According to r2SCAN meta-GGA, La3Au4Si4 (space group Immm) has an interband imaginary permittivity ε″ at 3 eV of 12 and an interband imaginary permittivity ε″ at 5 eV of 9.3.